## (11$\bar{2}$0)-oriented hexagonal USi$_2$ surface, 8.0-Å-thick slab
PBEsol+SOC results
remark: doubtful: differences from other cells or methods may come from unequal k-meshes, smearings or other settings
maximum spin magnetic moment on a single atom: 1.424 μ_B
magnitude of the largest atomic orbital magnetic moment: 2.150 μ_B